compound, case, method, remark, lower bound on log10(r_uptake on Ru(0001) / r_uptake on SiO₂) at 150 °C, upper estimate of log10 of the uptake rate on Ru(0001) relative to SiO₂ at 150 °C
Ru(0001) (clean) vs. a-SiO₂ (4.1 OH nm⁻²), "initial uptake of (2,4-dimethylpentadienyl)(ethylcyclopentadienyl)ruthenium after the inhibitor 3-hexyne (100 Pa; a full layer wherever it stays), P_prec = 10 Pa", transition-state theory on optB88-vdW//r2SCAN+rVV10 (no better than guessing on published processes), "r2SCAN+rVV10 missed its lab check on sticking probabilities; first steps on ideal surfaces, not a film's selectivity; one patch of a glass that a learned potential made; the limits are for a further step that takes 1 s or no time; the slab has a lower form; this approach missed its lab check on selectivity; uptake on Ru(0001) is rough; uptake on SiO2 is rough", -22.4, -18.1